Simulation summary

Task: estimate the HSEsol result for Ag2InGa2Sn3 (space group C222) (remark: doubtful: it relaxed to a cell whose proportions differ from the given one's by over 8%).
Answer: computed band-gap energy 0.00 eV

Q: What does r2SCAN+D3(BJ) give for a 2D form of Zr3TiSe2Te6 (space group P2/m) (1 layer)?
A: The computed band-gap energy is 0.00 eV.

Q: What does HSE06 hybrid DFT give for the (100) RuRh2Pt surface (space group I4/mmm) (3.8 Å film)?
A: The computed band-gap energy is 0.00 eV.

Task: estimate the HSE06 hybrid DFT result for the (010) Ca6SeTe5 surface (space group C2/m) (13.2 Å film).
Answer: computed band-gap energy 2.24 eV